Computed values

α-cristobalite SiO2(101) surface with a coverage of 4.9 F/nm², etch step (*O)2SiF2 + Cl2(g) → (*O)SiClF2 + *OCl (Cl2 breaking the Si-O back bond; once the site has reacted with 1 HF), supercell cross-section 1.63 nm² | HSE06-D3(BJ)//r2SCAN+rVV10 with a ωB97M-V cluster correction (remark: not checked against measurements) | adsorption energy E_ads before reaction (negative = exothermic) -0.26 eV | product energy relative to the separated reactants 1.11 eV
(2×1)-reconstructed Si(100) surface with each dimer atom capped by a single H, etch step Br2(g) → Br (on a further Si) + Br (on a further Si), with the surface's Si-Si parted, and Si-H formed (the first reaction of Br2 near the Si-Si back bond of (*Si)SiBr3; once the site has reacted with 2 HBr), supercell cross-section 1.18 nm² | rev-vdW-DF2//r2SCAN+rVV10 (remark: not checked against measurements) | adsorption energy E_ads before reaction (negative = exothermic) -0.41 eV | product energy relative to the separated reactants -0.75 eV
unpassivated clean GaN(10-10) surface, reaction Ga(CH3)3(g) → Ga(CH3)2* + CH3* (dissociative adsorption; Ga(CH3)2 goes to the N atom and CH3 to the Ga atom) at two top atoms that face each other across a trough (bare Ga and bare N), periodic surface cell, 1.32 nm² | ωB97M-V//r2SCAN+rVV10 (remark: not checked against measurements) | E_ads before reaction (negative = bound) -1.75 eV | reaction energy from separated reactants to product -2.06 eV
bare monoclinic HfO2(-111), reaction CCTBA → CO* + C11H10Co2O5* (dissociative adsorption), 1.31 nm² cell | RPBE//r2SCAN+rVV10 (remark: not checked against measurements; a more strongly bound state lies off this path) | E_ads before reaction (negative = bound) 0.65 eV
(2×1) Si0.5Ge0.5(100) with one chlorine atom chemisorbed on each atom of the surface dimers, etch step H(g) → H (on the site's neighbour Si), with the surface's Ge-Si parted (the first reaction of H• near the Ge-Si back bond of (*Si)2(*SiCl)GeCl), near the site: one Si that starts bonded to Si at 2.34, Ge at 2.39, Ge at 2.40 and Ge at 2.40 Å, 1.22 nm² cell | HSE06-D3(BJ)//r2SCAN+rVV10 (remark: not checked against measurements; one random arrangement of the alloy) | adsorption energy E_ads before reaction (negative = exothermic) -0.03 eV | product energy relative to the separated reactants -1.06 eV
clean Ge(111)-2×2 with adatoms, reaction Si3H8(g) → SiH(SiH3)2* + H* (dissociative adsorption; SiH(SiH3)2 goes to the Ge rest atom and H to the Ge adatom) at an adatom and the nearest rest atom (bare Ge and bare Ge), 1.66 nm² cell | rev-vdW-DF2//r2SCAN+rVV10 (remark: not checked against measurements) | E_ads before reaction (negative = bound) -0.46 eV | reaction energy from separated reactants to product -0.25 eV
clean (11-20) surface of 4H-SiC, etch step CCl4(g) → CCl3 (on 1 Si) + Cl (on 1 Si), where the CCl3 is held only through its Cl, with no bond from its C to the surface (CCl4 breaking its C-Cl bond), 1.07 nm^2 surface supercell | RPBE//r2SCAN+rVV10 (remark: not checked against measurements) | E_ads before reaction (negative = bound) 0.18 eV
NH2/NH-terminated β-Si3N4(0001) (6.0 NH2 nm⁻², 6.0 NH nm⁻²), reaction N-H* + FeCp2 → N-Fe(C5H5)* + CpH (first ligand exchange), periodic surface cell, 1.50 nm² | HSE06-D3(BJ)//r2SCAN+rVV10 (remark: not checked against measurements) | E_ads before reaction (negative = bound) -0.57 eV | E_rxn (separated products vs. separated reactants) 0.96 eV | ΔE_rxn from the separated reactants to the separated products, at the most favourable site found 0.46 eV